First-principles data

Formula	Space group	Method	Remark	r2SCAN activation energy for NH$_3$ dissociation from the gas phase [eV]
orthorhombic thorium diarsenide(210)	Pnma	DFT (r2SCAN)	on (210), with the saddle 0.21 eV below the gas	0.00